DFT results

SrAuCd (Pnma) was studied in r²SCAN, where its 450 nm reflectance equals 57 %, its 550 nm reflectance equals 60 %, its 633 nm reflectance equals 60 % and its 650 nm reflectance equals 59 %.

Within r²SCAN, the 119Sn Mössbauer effect in Ti₅Al₂Sn (I4/mcm, #140) is found to have a δ(Sn) relative to CaSnO₃ or SnO₂ of 1.65 mm/s, a quadrupole splitting ΔE_Q of Sn of -0.18 mm/s, a zz component of the Sn electric-field-gradient tensor in its principal axis system of 2.09 ×10²¹ V/m² and an electric field gradient asymmetry η at the tin nucleus of 0.41.

ZrTe5 (Cm) was studied in r2SCAN+rVV10, where its a-axis hole effective mass equals 0.16 m0, its hole effective mass along the b axis equals 0.41 m0 and its effective hole mass along the ab-plane normal equals 6.9 m0.

Within r²SCAN, BaAg2O4 (I41/a) is found to have a shortest Ag–O bond length of 2.00 Å and a shortest Ba–O bond length of 2.72 Å.